Simulation summary

formula & space group & method & remark & result \\
\hline
niobium monosulfide & Fm-3m & GFN1-xTB (tight binding) & - & density of states within about 0.2 eV of the Fermi energy 4.353 states/eV per atom; mean Fermi speed 1.004 10⁵ m/s \\
Ba$_{2}$Cd$_{2}$As$_{2}$O & I4/mmm & MACE-MPA-0 (machine-learned potential) & without LO-TO splitting & maximum zone-center phonon frequency (no LO-TO splitting) 325 cm⁻¹ \\